{"compound": "IrCuB", "space_group": "Fdd2", "system": "(210) surface", "method": "r2SCAN meta-GGA", "surface energy γ [J/m²]": 2.02}